DFT results

DFT (PBE) predicts that NaAgSc2Te4 (P4/mmm) has a ΔHf of -0.8 eV per atom. r2SCAN meta-GGA predicts that CuGa2SnN4 (P-6m2) has a D(E) averaged from about 0.2 eV below to about 0.2 eV above EF of 0.193 states/eV per atom.